DFT (PBEsol) run on Y4Al2O (I4/mmm, #139) finished: resistivity at 300 K = 88 μΩ cm
DFT (r2SCAN) run on PrAgZn (Imm2, #44) finished: resistivity at 300 K = 63 μΩ cm
DFT (r2SCAN) run on ScTi2N2 (Immm, #71) finished: resistivity at 300 K = 26 μΩ cm
DFT (r2SCAN) run on Zr4C3N (R-3m, #166) finished: resistivity at 300 K = 14 μΩ cm
DFT (r2SCAN) run on HoPt4 (Imma, #74) finished: resistivity at 300 K = 22 μΩ cm
DFT (r2SCAN) run on Th3B2C3 (P2/m, #10) finished: resistivity at 300 K = 49 μΩ cm
DFT (r2SCAN) run on SrAg2Si2 (I4/mmm) finished: resistivity at 300 K = 10 μΩ cm
DFT (r2SCAN) run on SmPtGe (Pnma, #62) finished: resistivity at 300 K = 51 μΩ cm
DFT (r2SCAN) run on Ti4TaN5 (I4/m) finished: resistivity at 300 K = 24 μΩ cm
DFT (PBEsol) run on BaPd2P2 (I4/mmm) finished: resistivity at 300 K = 34 μΩ cm
DFT (r2SCAN) run on ZrAuCd (P63/mmc, #194) finished: resistivity at 300 K = 32 μΩ cm
DFT (r2SCAN) run on Ho4Sb3Te (Pm-3m, #221) finished: resistivity at 300 K = 22 μΩ cm
DFT (r2SCAN) run on SrCu3As2 (C2/m, #12) finished: resistivity at 300 K = 45 μΩ cm
DFT (r2SCAN) run on ScRu4Sn3 (I4/mmm, #139) finished: resistivity at 300 K = 5 μΩ cm
DFT (PBEsol) run on TiNb4Mo3 (Pmmm) finished: resistivity at 300 K = 17 μΩ cm
DFT (r2SCAN) run on L10 PdZn (P4/mmm) finished: resistivity at 300 K = 4 μΩ cm
DFT (r2SCAN) run on Li3Ga2 (R-3m, #166) finished: resistivity at 300 K = 12 μΩ cm
DFT (r2SCAN) run on Sr2Pd4Tl3 (Cmce, #64) finished: resistivity at 300 K = 43 μΩ cm
DFT (r2SCAN) run on K2Sb3Te6 (C2/m, #12) finished: resistivity at 300 K = 103 μΩ cm
DFT (r2SCAN) run on Tm4HgS2 (Cmcm, #63) finished: resistivity at 300 K = 69 μΩ cm
DFT (r2SCAN) run on Y2Pd2Al (C2/c, #15) finished: resistivity at 300 K = 52 μΩ cm
DFT (r2SCAN) run on MgAg2Hg (I-4m2, #119) finished: resistivity at 300 K = 6 μΩ cm
DFT (PBEsol) run on Ti2Nb3B6 (Cmmm, #65) finished: resistivity at 300 K = 11 μΩ cm
DFT (r2SCAN) run on Hg3Tl3S (P21/m, #11) finished: resistivity at 300 K = 95 μΩ cm